Crystal	Space group	System	Method	Outward displacement of the outermost Mn atoms relative to the slab centre [angstrom]
AlMnY3S7(10-10)	P63, #173	terminated by half a plane of Mn, with S beneath	r2SCAN meta-GGA	-0.33